Simulation summary

As measured, undoped Ag2MnSnS4 (monoclinic) has a band gap of 2.0 eV. HSE06 predicts that Bi(Sn) in silver manganese tin sulfide Ag2MnSnS4 (No. 82) (1 in 4) has a calculated maximum bandgap in the neighbourhood of the Fermi energy of 0.853 eV, a calculated energy gap between occupied and unoccupied states of 0.479 eV, a cell spin magnetic moment of 1 μB and a largest atomic spin magnetic moment of 4.419 μB.

LDA gives a (100)-oriented surface of hafnium ruthenium platinum silicide HfRuPtSi2 (No. 119) (7.9 Å film) a work function φ of 4.92 eV.

r2SCAN predicts that intermetallic Ca2Al3Ga5 (No. 21) has a ΔHf of -0.41 eV per atom.

PBEsol gives intermetallic Ca6ZnAl (100) (No. 139) (13.2 Å film) (remark: doubtful) an electronic density of states near the Fermi level (within about 0.2 eV) of 0.982 states/eV per atom.

r2SCAN predicts that the manganese rhodium phosphide MnRhP (No. 62) has a ΔHf of -0.76 eV per atom.

HSE12 gives a (11-20)-oriented surface of barium vanadium ruthenium oxide BaVRuO6 (No. 149) (5.1 Å film) (remark: not the ground state) a largest atomic spin magnetic moment of 0.470 μB.

rev-vdW-DF2 predicts that PdSiS3 (No. 12) has an average volume per atom of 20.6 Å³ per atom.

PBEsol predicts that HfZrNb2Se6Te2 (Pm) has an electronic density of states near the Fermi level (within about 0.4 eV) of 0.509 states/eV per atom.